First-principles data

PBEsol predicts that Fe₃Pt₅ [P2/m] has an average DOS within approximately ±0.4 eV of the Fermi level of 0.872 states/eV per atom and a maximum local spin moment of 3.098 Bohr magnetons.
HSE06 predicts that S substituting for N in MoN [P3m1] (1 in 18) has an average DOS within approximately ±0.4 eV of the Fermi level of 0.405 states/eV per atom.
rMS-RPBEl predicts that the point defect In_Bi in Ca₄Bi₂Sb [I4̄2d] (on 1 of 8 sublattice sites) has an average DOS within approximately ±0.4 eV of the Fermi level of 0.233 states/eV per atom.
r²SCAN gives Ir₆Pt₄NiPd [P1̄] an average DOS within approximately ±0.4 eV of the Fermi level of 1.231 states/eV per atom and a ΔH_mix relative to Ir₃Pt₂Ni (C2/m) and Ir₃Pt₂Pd (C2/m) of 2.949 meV atom⁻¹.
r²SCAN+rVV10 predicts that MnNi₂Zn [Fm3̄m] has an average DOS within approximately ±0.4 eV of the Fermi level of 0.343 states/eV per atom, a spin polarisation near the Fermi level of -9.21 % and a maximum local spin moment of 3.711 Bohr magnetons.
BEEF-vdW gives the point defect Cd_Hg in Cu₂HgSnS₂Te₂ [Fmm2] (on 1 of 4 sublattice sites) an average DOS within approximately ±0.4 eV of the Fermi level of 0.214 states/eV per atom.
r²SCAN+rVV10 predicts that Cu substituting for Fe in W2FeB2 [P4/mbm] (1 in 6) has an average DOS within approximately ±0.4 eV of the Fermi level of 0.410 states/eV per atom, a spin polarisation near the Fermi level of -3.68 %, a net spin magnetisation per cell of 10.81 Bohr magnetons and a maximum local spin moment of 2.106 Bohr magnetons.
PBEsol predicts that the point defect V_C⁰ (site 1 of 2) in W₄Mo₂C₃ [Cm] (periodic cell with 27 atoms) has an average DOS within approximately ±0.4 eV of the Fermi level of 0.517 states/eV per atom.
r²SCAN predicts that the point defect Li_Ti⁰ (site 3 of 3) in LiTi₃O₆ [R3] (periodic cell with 40 atoms) has an average DOS within approximately ±0.4 eV of the Fermi level of 0.265 states/eV per atom, a spin polarisation near the Fermi level of 27.69 %, a net spin magnetisation per cell of 0.997 Bohr magnetons and a maximum local spin moment of 0.128 Bohr magnetons.
PBEsol gives ScAgSn [P6₃mc] an average DOS within approximately ±0.4 eV of the Fermi level of 0.312 states/eV per atom.
BEEF-vdW predicts that a neutral Y vacancy (next to 1 Ag, 12 Ni and 3 Y) in Y3Ni8Ag [Cm] (36-atom cell) has an average DOS within approximately ±0.4 eV of the Fermi level of 0.930 states/eV per atom.
HSE06 predicts that the point defect O_C (site 4 of 6) in Ti₂Ta₂AlC₃ [P3m1] (dopant: O, 4.17%) has an average DOS within approximately ±0.4 eV of the Fermi level of 0.244 states/eV per atom.
r²SCAN gives Al substituting for Si (4-fold site) in CoPdGe2Si2 [R3m] (1 in 8) an average DOS within approximately ±0.4 eV of the Fermi level of 0.256 states/eV per atom.
AM05 predicts that the point defect Sc_Nb in L12 NbRu₃ (on 1 of 8 sublattice sites) has an average DOS within approximately ±0.4 eV of the Fermi level of 1.173 states/eV per atom.
r²SCAN+SOC predicts that Au₄CuInSn₆ [R3] has an average DOS within approximately ±0.4 eV of the Fermi level of 0.374 states/eV per atom.
HSE06 gives the point defect Li_Au in Hf₃Ir₂Au₃ [P6̄2m] (on 1 of 9 sublattice sites) (remark: doubtful) an average DOS within approximately ±0.4 eV of the Fermi level of 0.362 states/eV per atom.
r²SCAN+rVV10 predicts that a neutral La-on-Al antisite (next to 12 Al, 1 La and 1 Rh) in LaRhAl11 [P-1] (26-atom cell) has an average DOS within approximately ±0.4 eV of the Fermi level of 0.399 states/eV per atom.
LDA gives Y₅NiTe₄ [I4/m] an average DOS within approximately ±0.4 eV of the Fermi level of 0.698 states/eV per atom.
WC predicts that the point defect Nb_Ti (next to 8 Rh and 4 Ti) in Ti₃IrRh₂ [P4/mmm] (on 1 of 12 sublattice sites) has an average DOS within approximately ±0.4 eV of the Fermi level of 0.990 states/eV per atom.
WC predicts that HgPbTe₂ [P4/mmm] (remark: doubtful) has an average DOS within approximately ±0.4 eV of the Fermi level of 0.499 states/eV per atom.
PBEsol predicts that the point defect V_Sc⁰ (next to 1 B and 5 Cl) in Sc₄BBrCl₄ [C2/m] (periodic cell with 30 atoms) has an average DOS within approximately ±0.4 eV of the Fermi level of 0.304 states/eV per atom.
BEEF-vdW predicts that MoTa2AlC3 [Cm] has an average DOS within approximately ±0.4 eV of the Fermi level of 0.383 states/eV per atom.
r²SCAN+D3(BJ)-ATM gives the point defect Ga_Zn in LaPt₂Zn₂ [I4/mmm] (dopant: Ga, 10%) an average DOS within approximately ±0.4 eV of the Fermi level of 0.438 states/eV per atom.
r²SCAN+SOC predicts that Zr₄NiGe [I422] has an average DOS within approximately ±0.4 eV of the Fermi level of 1.055 states/eV per atom.